Calculated properties

thermal ALD of IrAl on Al/Ir-terminated IrAl(110) from IrCp(CO)2, then Al(CH3)2Cl, then H2, doses: 10 Pa for 2 s then 100 Pa for 10 s then 100 Pa for 10 s, with 5 s purges by a mean-field microkinetic model on RPBE//rev-vdW-DF2 (worse than guessing on published processes) (remark: this model missed its lab check; the model has no sink for the precursor's carbon, so any that stays limits growth; saturation is unsure, as dense layers rebuild the surface; no growth of IrAl, with solid C favoured; that may be false, as this functional puts deposition too far uphill; not yet steady) → net Al GPC at 200 °C 0.092 atoms/nm², net Ir GPC at 200 °C 0.11 atoms/nm²
one Sb atom on defect-free freestanding single-layer 1T-HfS2 by r2SCAN+rVV10 (remark: this method missed its lab check; may not be converged) → binding energy at the global-minimum site with respect to the free atom, positive if bound 0.47 eV, ETS (through-sheet penetration, free atom = 0) 3.32 eV, energy change on moving one Sb atom from the bulk to its most stable site 2.32 eV, energy of the penetration transition state referenced to bulk Sb 6.11 eV
vanadium–xenon neutral-atom pair in isolation, lowest electronic state found, positive when Xe carries the partial positive charge by scalar-relativistic r2SCAN → dipole moment function μ(R) at R = 0.7 Å -0.17 D, dipole moment function μ(R) at R = 0.8 Å -2.14 D, dipole moment function μ(R) at R = 0.9 Å -0.53 D, dipole moment function μ(R) at R = 1 Å 0.66 D, dipole moment function μ(R) at R = 1.1 Å 0.56 D, dipole moment function μ(R) at R = 1.2 Å 0.46 D
initially bare GaN(10-10), after adsorbing 12.2 F per nm², 0.99 nm² cell by r2SCAN+rVV10 (remark: a rebuilt layer, which a real surface needn't reach) → back-bond scission count per cell 18